formula	case	functional	remark	mean energy of reaction per molecule [eV]	re-adsorption reaction energy of the least strongly bound molecule [eV]
TiN (100), bare	full inhibitor layer of methanesulfonic acid (bound by MeSO3H → CH3SO3* + ½ H2), 1.78 nm² cell, 5.6 molecules per nm²	optB88-vdW//r²SCAN+rVV10	r2SCAN+rVV10 missed its lab check on layers' densities and losses	-2.83	-2.75
amorphous HfO2 with 6.7 OH per nm²	full inhibitor layer of benzotriazole (bound by benzotriazole + OH* → C6H4N3* + H2O), 1.19 nm² cell, 4.2 molecules per nm²	r²SCAN+rVV10	this method missed its lab check on layers' densities and losses; one patch of a glass that a learned potential made	-0.38	-0.11
amorphous MoO3 with 4.1 OH per nm² (a model of molybdenum's native oxide)	full inhibitor layer of (dimethylamino)trimethylsilane (bound by SiMe3(NMe2) + H* → SiC3H9* + C2H7N), 1.46 nm² cell, 2.7 molecules per nm²	r²SCAN+rVV10	this method missed its lab check on layers' densities and losses; one patch of a glass that a learned potential made	-0.91	-0.70
NH$_{2}$/NH-terminated amorphous Si$_{3}$N$_{4}$ (4.3 NH$_{2}$/nm², 4.3 NH/nm²)	full inhibitor layer of acetic acid (bound by AcOH + NH2* → C2H3O2* + NH3), 1.16 nm² cell, 4.3 molecules per nm²	rev-vdW-DF2//r²SCAN+rVV10	r2SCAN+rVV10 missed its lab check on layers' densities and losses; one patch of a glass that a learned potential made; the slab has a lower form	-0.49	-0.37
clean molybdenum (110) surface	full inhibitor layer of methanesulfonic acid (bound by MeSO3H → CH3SO3* + ½ H2), 1.54 nm² cell, 5.9 molecules per nm²	rev-vdW-DF2//r²SCAN+rVV10	r2SCAN+rVV10 missed its lab check on layers' densities and losses	-2.23	-1.47
hydroxylated ZrO$_{2}$($\bar{1}$11) in the monoclinic phase, with 4.5 bridging OH/nm²	full inhibitor layer of butanal (bound by butanal + H* → C4H9O*), 1.33 nm² cell, 3.0 molecules per nm²	rev-vdW-DF2//r²SCAN+rVV10	r2SCAN+rVV10 missed its lab check on layers' densities and losses	-1.28	-1.18
clean copper (111) surface	full inhibitor layer of chlorotrimethylsilane (bound by SiMe3Cl → SiC3H9* + Cl*), 1.48 nm² cell, 2.0 molecules per nm²	optB88-vdW//r²SCAN+rVV10	r2SCAN+rVV10 missed its lab check on layers' densities and losses; this layer may not form	-0.73	-0.89
Ru(0001) surface covered by a quarter monolayer of oxygen on hcp sites in a (2×2) pattern	full inhibitor layer of (dimethylamino)trimethylsilane (bound by SiMe3(NMe2) → SiC3H9* + C2H6N*), 1.76 nm² cell, 1.1 molecules per nm²	RPBE//r²SCAN+rVV10	r2SCAN+rVV10 missed its lab check on layers' densities and losses	0.02	0.22
amorphous SiO$_{2}$ with 4.1×10¹⁴ OH/cm²	full inhibitor layer of acetic acid (bound by AcOH + OH* → C2H3O2* + H2O), 1.45 nm² cell, 3.4 molecules per nm²	HSE06-D3(BJ)//r²SCAN+rVV10	r2SCAN+rVV10 missed its lab check on layers' densities and losses; one patch of a glass that a learned potential made; the slab has a lower form	0.08	0.12
clean cobalt (0001) surface	full inhibitor layer of (dimethylamino)trimethylsilane (bound by SiMe3(NMe2) → SiC5H14N* + ½ H2), 1.47 nm² cell, 2.0 molecules per nm²	optB88-vdW//r²SCAN+rVV10	r2SCAN+rVV10 missed its lab check on layers' densities and losses	-0.55	-0.51
clean tungsten (110) surface	full inhibitor layer of diethyl disulfide (bound by Et2S2 → 2 C2H5S*), 1.48 nm² cell, 2.7 molecules per nm²	RPBE//r²SCAN+rVV10	r2SCAN+rVV10 missed its lab check on layers' densities and losses	-2.81	-1.49
clean C54-TiSi$_{2}$(001)	full inhibitor layer of acetic acid (bound by AcOH → C2H3O2* + H*), 1.57 nm² cell, 3.2 molecules per nm²	RPBE//r²SCAN+rVV10	r2SCAN+rVV10 missed its lab check on layers' densities and losses; the slab has a lower form	-0.88	-0.83
bare CoSi2(111), ending in a Si-Co-Si trilayer	full inhibitor layer of (dimethylamino)trimethylsilane (bound by SiMe3(NMe2) → SiC5H14N* + H*), 1.10 nm² cell, 2.7 molecules per nm²	optB88-vdW//r²SCAN+rVV10	r2SCAN+rVV10 missed its lab check on layers' densities and losses	-0.82	-0.75
amorphous Al$_{2}$O$_{3}$ with 7.2×10¹⁴ OH/cm²	full inhibitor layer of butanal (bound by butanal → C4H8O*), 1.11 nm² cell, 4.5 molecules per nm²	HSE06-D3(BJ)//r²SCAN+rVV10	r2SCAN+rVV10 missed its lab check on layers' densities and losses; one patch of a glass that a learned potential made; the slab has a lower form; this layer may not form	-0.82	-1.16
bare Pt(111)	full inhibitor layer of butanethiol (bound by BuSH → C4H9S* + ½ H2), 1.67 nm² cell, 5.4 molecules per nm²	optB88-vdW//r²SCAN+rVV10	r2SCAN+rVV10 missed its lab check on layers' densities and losses	-1.53	-1.38
Si(100)-2×1 fully covered by H–Si–Si–OH dimers with the same orientation along the row	full inhibitor layer of butanethiol (bound by BuSH + OH* → C4H9S* + H2O), 1.18 nm² cell, 3.4 molecules per nm²	r²SCAN+rVV10	this method missed its lab check on layers' densities and losses; this layer may not form	-0.15	-0.10
amorphous Ta2O5 with 4.7 OH per nm²	full inhibitor layer of trimethoxy(propyl)silane (bound by Si(nPr)(OMe)3 + H* → SiC5H13O2* + CH4O), 1.27 nm² cell, 1.6 molecules per nm²	optB88-vdW//r²SCAN+rVV10	r2SCAN+rVV10 missed its lab check on layers' densities and losses; one patch of a glass that a learned potential made; the slab has a lower form	-1.30	-1.16
Cu$_{2}$O(100) surface bearing 5.6 bridging OH groups per nm², representing the native oxide of copper	full inhibitor layer of butanal (bound by butanal → C4H8O*), 1.43 nm² cell, 5.6 molecules per nm²	optB88-vdW//r²SCAN+rVV10	r2SCAN+rVV10 missed its lab check on layers' densities and losses; sensitive to the site; this layer may not form	-0.43	0.15
OH-terminated a-WO$_{3}$ (4.1 OH/nm²) as a model for tungsten native oxide	full inhibitor layer of (dimethylamino)trimethylsilane (bound by SiMe3(NMe2) + H* → SiC3H9* + C2H7N), 1.46 nm² cell, 2.7 molecules per nm²	rev-vdW-DF2//r²SCAN+rVV10	r2SCAN+rVV10 missed its lab check on layers' densities and losses; one patch of a glass that a learned potential made; sensitive to the site	-0.87	-0.44